First-principles data

r²SCAN gives AuZn12Ga6 (R-3) an imaginary part of the interband dielectric function at 0.5 eV of 192, an imaginary part of the interband dielectric function at 0.75 eV of 130, an imaginary part of the interband dielectric function at 1 eV of 87, an imaginary part of the interband dielectric function at 1.25 eV of 57, an imaginary part of the interband dielectric function at 1.5 eV of 42 and an imaginary part of the interband dielectric function at 2 eV of 31. r2SCAN+U predicts that CuZnIrO4 (Imma) has an electronic density of states at the Fermi level N(EF) of 0.093 per eV per atom. r²SCAN gives Ba2Pd5Ga4 (Fmmm) an unscreened Drude plasma energy of 2.60 eV, a smallest eigenvalue of the unscreened plasma frequency tensor of 2.29 eV, an energy of the lowest-lying plasmon of 11.06 eV, a negative of the ratio of the real to the imaginary part of the permittivity at 633 nm of 0.59, a total solar absorptance of an opaque surface of 40 % and a T_lum (film thickness 10 nm) of 43 %. r²SCAN gives SrMg5In7 (Imm2) an imaginary part of the interband dielectric function at 3 eV of 8.7 and an imaginary part of the interband dielectric function at 5 eV of 1.7.